DFT results

compound & symmetry & system & theory & remark & result \\
\hline
diffusion of the pair of substitutional S and a vacancy on Al sites in bulk Al3Sc & - & - & DFT (PBEsol) & the same calculation in r2SCAN missed its lab check & migration activation energy 1.35 eV \\
Rh & Fm-3m & Os migration by the vacancy mechanism, on Rh's site, paired with a vacancy of Rh & PBEsol on r2SCAN geometries & not checked against measurements & migration barrier in all three dimensions 2.78 eV; energy of the highest solute–vacancy exchange transition state above the lowest-energy solute–vacancy pair 2.78 eV; solute–vacancy binding energy (positive = attractive) 0.03 eV \\
orthorhombic ZrSi2 (zirconium disilicide) & Cmcm, no. 63 & vacancy-mediated Mn diffusion, substitutional on the Zr site, bound to V_Zr, lattice parameters c < a < b & r2SCAN meta-GGA & not checked against measurements; activation energies built on it missed their lab check & energy barrier for migration parallel to [100] 3.86 eV; upper bound on Em for in-plane migration in (010) 3.98 eV; upper bound on the migration barrier for three-dimensional diffusion 5.18 eV; energy of the highest solute–vacancy exchange transition state above the lowest-energy solute–vacancy pair 2.27 eV \\
Mo3Al & Pm-3n & Y migration by the vacancy mechanism, on Mo's site, paired with a vacancy of Mo & PBEsol on r2SCAN geometries & not checked against measurements; activation energies built on it missed their lab check & energy barrier for migration parallel to [010] 4.57 eV; upper bound on the migration barrier for three-dimensional diffusion 4.68 eV; energy of the highest solute–vacancy exchange transition state above the lowest-energy solute–vacancy pair 4.57 eV \\
tetragonal Ru2Al3 & I4/mmm, no. 139 & vacancy-mediated Zr diffusion, starting from an Zr_Ru–V_Ru pair, whose minimum-energy arrangement puts Zr on the Al sublattice & PBEsol on r2SCAN geometries & not checked against measurements; activation energies built on it missed their lab check & Em in the (001) plane 3.02 eV; upper bound on the migration barrier for three-dimensional diffusion 6.77 eV; energy of the highest solute–vacancy exchange transition state above the lowest-energy solute–vacancy pair 3.02 eV \\
hexagonal Hf (hafnium) & P63/mmc, no. 194 & vacancy-mediated Re diffusion, substitutional on the Hf site, paired with V_Hf & r2SCAN meta-GGA & not checked against measurements & Em in the (001) plane 1.03 eV; upper bound on the migration barrier for three-dimensional diffusion 1.19 eV; energy of the highest solute–vacancy exchange transition state above the lowest-energy solute–vacancy pair 1.03 eV; solute–vacancy binding energy (positive = attractive) 0.22 eV \\
cubic ZrC (zirconium carbide) & Fm-3m, no. 225 & vacancy-mediated Pt diffusion, substitutional on the C site, paired with V_C & PBEsol on r2SCAN geometries & not checked against measurements; activation energies built on it missed their lab check & migration barrier in all three dimensions 3.33 eV; energy of the highest solute–vacancy exchange transition state above the lowest-energy solute–vacancy pair 1.82 eV \\
sinoite (disilicon dinitride oxide) & - & interstitial Sb diffusion, path: the lowest for long-range travel along one line, charge -1 & r2SCAN meta-GGA & not checked against measurements & migration barrier Em 0.84 eV \\
trigonal Ta2C (tantalum hemicarbide) & P-3m1, no. 164 & vacancy-mediated Re diffusion, substitutional on the Ta site, paired with V_Ta & r2SCAN meta-GGA & not checked against measurements; a structure wasn't relaxed in its final electronic state; activation energies built on it missed their lab check & Em in the (001) plane 3.85 eV; upper bound on the migration barrier for three-dimensional diffusion 4.25 eV; energy of the highest solute–vacancy exchange transition state above the lowest-energy solute–vacancy pair 3.85 eV \\
orthorhombic IrSi (iridium monosilicide) & Pnma, no. 62 & vacancy-mediated Ag diffusion, replacing silicon, paired with a silicon vacancy, b the shortest and c the longest axis & r2SCAN meta-GGA & not checked against measurements; activation energies built on it missed their lab check & energy barrier for migration parallel to [010] 1.12 eV; upper bound on the migration barrier for three-dimensional diffusion 2.13 eV; energy of the highest solute–vacancy exchange transition state above the lowest-energy solute–vacancy pair 0.32 eV \\
hexagonal TaSi2 (tantalum disilicide) & P6222, no. 180 & vacancy-mediated Pd diffusion, substitutional on the Si site, paired with V_Si & r2SCAN meta-GGA & not checked against measurements; activation energies built on it missed their lab check & energy barrier for migration parallel to [001] 0.82 eV; upper bound on the migration barrier for three-dimensional diffusion 1.19 eV; energy of the highest solute–vacancy exchange transition state above the lowest-energy solute–vacancy pair 0.65 eV \\
cubic MgO (magnesium oxide) & Fm-3m, no. 225 & interstitial S diffusion, path: the lowest for long-range travel, charge 0 & r2SCAN meta-GGA & not checked against measurements & migration barrier Em 1.04 eV \\